DFT results

compound; system; functional; remark; potential energy (relative to the slab at rest and the projectile far away) [eV]
H/Si(111) with one H atop every surface Si atom; one impact of a neutral 25 eV Ar atom, incident along the surface normal, on a trajectory passing 1.72 Å from the H atom 1.5 Å above the top and 1.72 Å from the Si atom at the top, substrate at 0 K, at the moment of maximum force on the projectile; RPBE on r2SCAN geometries; "not checked against measurements; one trajectory, not a mean"; 17.02